Simulation summary

In the lab, BaWO4 (tetragonal, I41/a) shows a refractive index of 1.84 (at 1064 nm). HSE06 predicts that BaWO4 (P21/c) has an electronic dielectric constant of 3.80, a n of 1.95, a birefringence Δn of 0.083, a sub-bandgap reflectance of 0.104 and an electronic dipole polarizability of 10.3 Å³ per formula unit. HSE06 gives SrY2S4 (Pnma) an electronic dielectric constant of 5.23, a n of 2.29, a birefringence Δn of 0.061, a sub-bandgap reflectance of 0.153 and an electronic dipole polarizability of 24.1 Å³ per formula unit. HSE06 gives monoclinic Ag2YSbS4 (P2/m) an electronic dielectric constant of 10.5, a n of 3.24, a birefringence Δn of 0.437, a sub-bandgap reflectance of 0.279 and an electronic dipole polarizability of 31.0 Å³ per formula unit. r²SCAN+U and HSE06 gives NiRuF6 (R-3) an electronic dielectric constant of 2.85, an ionic dielectric constant of 2.34, a n of 1.69, a birefringence Δn of 0.036, a sub-bandgap reflectance of 0.066 and an electronic dipole polarizability of 8.81 Å³ per formula unit.